First-principles data

- W4MoN5 (P-6m2, no. 187): PET-OMat-S (machine-learned potential) C44 87.92 GPa, Poisson's ratio (Hill) 0.334, longitudinal sound velocity v_l (polycrystalline) 6.088 km s⁻¹, transverse acoustic velocity v_T in polycrystalline form 3.038 km s⁻¹, θ_D from elastic constants 466.0 K
- HfWS3Se (R3m, no. 160): HSE06+D3(BJ) calculated bandgap energy 0.00 eV
- LiSc2CSn (P4/mmm, no. 123): LAK volume per atom 18.0 Å^3/atom
- C16H10HgN4S4 (C2, no. 5): HSE06+D3 distance from sulfur to the closest atom in its first coordination shell 1.633 Å, largest S–ligand distance in the first coordination shell 1.722 Å